First-principles data

| formula | system | theory | remark | log10 of an upper bound on the high-pressure rate constant in s⁻¹ at 200 °C | log10 of an upper bound on the high-pressure rate constant in s⁻¹ at 300 °C | log10 of an upper bound on the high-pressure rate constant in s⁻¹ at 400 °C |
|---|---|---|---|---|---|---|
| gas-phase reaction SeMe(NEtMe) → SeMe + NEtMe | - | a collision-limit estimate on r2SCAN-D4//PBE0-D3(BJ) | not checked against measurements | -0.6 | 2.8 | 5.2 |
| gas-phase reaction InMe → In + Me | - | a collision-limit estimate on PBE0-D3(BJ) | not checked against measurements; spin-orbit coupling is treated only roughly | -7.6 | -3.5 | -0.7 |
| gas-phase reaction BiCl2(NiPr2) → BiCl2 + NiPr2 | - | a collision-limit estimate on ωB97M-V//PBE0-D3(BJ) | not checked against measurements | 0.0 | 3.4 | 5.9 |
| gas-phase reaction ReO3Cl → ReO3 + Cl | - | a collision-limit estimate on PBE0-D3(BJ) | not checked against measurements | -27.7 | -19.9 | -14.4 |
| gas-phase reaction [GaCl2(NMe2)]2 → 2 GaCl2(NMe2) | - | a collision-limit estimate on CCSD(T)//PBE0-D3(BJ) | not checked against measurements | -6.5 | -1.8 | 1.5 |
| gas-phase reaction MnBr2 → MnBr + Br | - | a collision-limit estimate on ωB97M(2)//PBE0-D3(BJ) | not checked against measurements | -25.2 | -17.9 | -12.7 |
| gas-phase reaction [Al(NEtMe)3]2 → 2 Al(NEtMe)3 | - | a collision-limit estimate on ωB97M-V//PBE0-D3(BJ) | not checked against measurements | -1.1 | 3.0 | 5.8 |
| gas-phase reaction AsH → As + H | - | a collision-limit estimate on r2SCAN-D4//PBE0-D3(BJ) | not checked against measurements | -15.9 | -10.5 | -6.7 |
| gas-phase reaction Ru(C4H6)(CO)3 → Ru(CO)3 + butadiene | C4H6: butadiene | a collision-limit estimate on CCSD(T)//PBE0-D3(BJ) | not checked against measurements | -10.5 | -5.1 | -1.3 |
| gas-phase reaction InF(OH)2 → In(OH)2 + F | - | a collision-limit estimate on PBE0-D3(BJ) | not checked against measurements | -30.6 | -22.3 | -16.4 |
| the gas-phase reaction [Ba(NEtMe)2]2 → 2 Ba(NEtMe)2 | - | a collision-limit estimate on r2SCAN-D4//PBE0-D3(BJ) | not checked against measurements | -1.5 | 2.3 | 5.0 |
| the gas-phase reaction Se(tBu)2 → Se(tBu) + tBu | - | a collision-limit estimate on PBE0-D3(BJ) | not checked against measurements | -3.9 | 0.4 | 3.3 |
| gas-phase reaction [Cu(NMe2)]2 → 2 Cu(NMe2) | - | a collision-limit estimate on CCSD(T)//PBE0-D3(BJ) | not checked against measurements | -9.9 | -4.7 | -1.1 |
| gas-phase reaction GaMe2(SH) → GaMe2 + SH | - | a collision-limit estimate on ωB97M-V//PBE0-D3(BJ) | not checked against measurements | -23.7 | -16.5 | -11.5 |
| gas-phase reaction SnCl3(NHtBu) → SnCl3 + NHtBu | - | a collision-limit estimate on ωB97M(2)//PBE0-D3(BJ) | not checked against measurements | -12.4 | -6.7 | -2.8 |
| gas-phase reaction [Sc(SiH3)3]2 → 2 Sc(SiH3)3 | - | a collision-limit estimate on PBE0-D3(BJ) | not checked against measurements | -17.2 | -10.2 | -5.3 |